{"compound": "W2Mn2LaSr3O12", "space_group": "P21, no. 4", "method": "r²SCAN+U", "d_NN(W–O) [Å]": 1.88, "d_NN(Mn–O) [Å]": 2.10, "d_NN(La–O) [Å]": 2.35, "d_NN(Sr–O) [Å]": 2.47}
{"compound": "Y2Na2B2TeO10", "space_group": "P21/c, no. 14", "method": "r2SCAN", "d_NN(B–O) [Å]": 1.35, "d_NN(Te–O) [Å]": 1.90, "d_NN(Y–O) [Å]": 2.20, "d_NN(Na–O) [Å]": 2.31}
{"compound": "Mg-Ag-Zn compound Mg3Ag2Zn", "space_group": "Cmmm, no. 65", "method": "r2SCAN", "d_NN(Mg–Zn) [Å]": 2.84, "d_NN(Mg–Ag) [Å]": 2.85}
{"compound": "LiCuRhF6 (lithium copper rhodium fluoride)", "space_group": "C2/c, no. 15", "method": "r²SCAN+U", "d_NN(Cu–F) [Å]": 1.92, "d_NN(Li–F) [Å]": 1.95, "d_NN(Rh–F) [Å]": 1.96}
{"compound": "Sc-Mg-Ga compound ScMg2Ga6", "space_group": "P6/mmm, no. 191", "method": "r2SCAN", "shortest Ga–Ga distance [Å]": 2.55, "d_NN(Mg–Ga) [Å]": 3.00, "d_NN(Sc–Ga) [Å]": 3.00}
{"compound": "C14H24Ag2F4O4S4", "space_group": "P-1", "method": "r²SCAN+rVV10", "d_NN(H–C) [Å]": 1.09, "d_NN(C–O) [Å]": 1.24, "d_NN(C–F) [Å]": 1.36, "d_NN(C–S) [Å]": 1.81, "d_NN(Ag–O) [Å]": 2.32}
{"compound": "NiPt14Sb", "space_group": "Cmmm", "method": "r2SCAN", "d_NN(Ni–Pt) [Å]": 2.68, "d_NN(Pt–Sb) [Å]": 2.69, "shortest Pt–Pt distance [Å]": 2.71}
{"compound": "Sc-Zr-Al compound ScZr3Al8", "space_group": "R3m, no. 160", "method": "r2SCAN", "shortest Al–Al distance [Å]": 2.65, "d_NN(Zr–Al) [Å]": 3.10, "d_NN(Sc–Al) [Å]": 3.12}
{"compound": "La-Fe-Ga compound LaFe2Ga9", "space_group": "P6/mmm, no. 191", "method": "r2SCAN", "d_NN(Fe–Ga) [Å]": 2.27, "d_NN(La–Ga) [Å]": 3.42}
{"compound": "Y-Pd-Sn compound YPd4Sn6", "space_group": "I-42m, no. 121", "method": "r2SCAN", "d_NN(Pd–Sn) [Å]": 2.63, "d_NN(Y–Pd) [Å]": 3.13}
{"compound": "CaPuBr4 (calcium plutonium bromide)", "space_group": "C2/m, no. 12", "method": "r²SCAN+rVV10", "d_NN(Ca–Br) [Å]": 2.89, "d_NN(Pu–Br) [Å]": 3.00}
{"compound": "BaZr2Se4", "space_group": "Cmcm", "method": "r²SCAN+rVV10", "d_NN(Zr–Se) [Å]": 2.65, "d_NN(Ba–Se) [Å]": 3.20}
{"compound": "Ra5SrS6", "space_group": "C2/m", "method": "r²SCAN+rVV10", "d_NN(Sr–S) [Å]": 3.12, "d_NN(Ra–S) [Å]": 3.24}
{"compound": "SrPtS2O8", "space_group": "C2/m, no. 12", "method": "r2SCAN", "d_NN(S–O) [Å]": 1.44, "d_NN(Pt–O) [Å]": 2.02, "d_NN(Sr–O) [Å]": 2.54}
{"compound": "Mn8Sn2B3 (manganese tin boride)", "space_group": "Pmmn, no. 59", "method": "r2SCAN", "shortest B–B distance [Å]": 1.84, "d_NN(Mn–B) [Å]": 2.17, "d_NN(Mn–Sn) [Å]": 2.77}
{"compound": "Mg-Ag-Au compound Mg3AgAu6", "space_group": "P21/m, no. 11", "method": "r2SCAN", "d_NN(Mg–Au) [Å]": 2.77, "d_NN(Ag–Au) [Å]": 2.84, "shortest Au–Au distance [Å]": 2.86}
{"compound": "TlPb2NpBr8 (thallium lead neptunium bromide)", "space_group": "P2/m, no. 10", "method": "r²SCAN+rVV10", "d_NN(Np–Br) [Å]": 2.88, "d_NN(Pb–Br) [Å]": 2.94, "d_NN(Tl–Br) [Å]": 3.21}
{"compound": "SmBiNi2O6 (samarium bismuth nickel oxide)", "space_group": "R3, no. 146", "method": "r²SCAN+U", "d_NN(Ni–O) [Å]": 2.02, "d_NN(Bi–O) [Å]": 2.12, "d_NN(Sm–O) [Å]": 2.26}
{"compound": "La-Mg-Ga compound La2Mg12Ga7", "space_group": "P-3, no. 147", "method": "r2SCAN", "d_NN(Mg–Ga) [Å]": 2.75, "d_NN(La–Ga) [Å]": 3.30}
{"compound": "VFeRuPt", "space_group": "Pmmm", "method": "r2SCAN", "d_NN(Fe–Pt) [Å]": 2.62, "d_NN(V–Ru) [Å]": 2.62}
{"compound": "Zr-Ti-W compound ZrTiW4", "space_group": "F-43m, no. 216", "method": "r2SCAN", "shortest W–W distance [Å]": 2.66, "d_NN(Ti–W) [Å]": 3.13, "d_NN(Zr–W) [Å]": 3.13}
{"compound": "FrPu2Cl6 (francium plutonium chloride)", "space_group": "C2/m, no. 12", "method": "r²SCAN+U", "d_NN(Pu–Cl) [Å]": 2.79, "d_NN(Fr–Cl) [Å]": 3.58}
{"compound": "AcRa2SbO6", "space_group": "R-3, no. 148", "method": "r2SCAN", "d_NN(Sb–O) [Å]": 2.01, "d_NN(Ac–O) [Å]": 2.44, "d_NN(Ra–O) [Å]": 2.92}
{"compound": "RaBi6O20P4", "space_group": "P-1, no. 2", "method": "r2SCAN", "d_NN(P–O) [Å]": 1.53, "d_NN(Bi–O) [Å]": 2.14, "d_NN(Ra–O) [Å]": 2.75}